Calculated properties

compound, space group, case, functional, result
LaPdPb2Si, I4mm, on the lattice of LaPdGe2Si, r2SCAN+rVV10+SOC, density of states N(E) averaged over approximately EF ± 0.2 eV 0.245 states/eV per atom
CGe2Si3, I-4m2, "-3.6% uniaxial strain along [110], other dimensions held", DFT-r2SCAN, "density of states N(E) averaged over approximately EF ± 0.2 eV 0.053 states/eV per atom; elastic strain energy 13.20 meV per atom; uniaxial stress (+ tensile, − compressive) -6.922 GPa"
1T-tantalum disulphide, P-3m1, -, r2SCAN-L, density of states N(E) averaged over approximately EF ± 0.2 eV 0.528 states/eV per atom; mean Fermi velocity ⟨vF⟩ 5.051 10⁵ m/s
Nb4Zr, C2/m, on the lattice of TiNb4, WC, density of states N(E) averaged over approximately EF ± 0.2 eV 1.534 states/eV per atom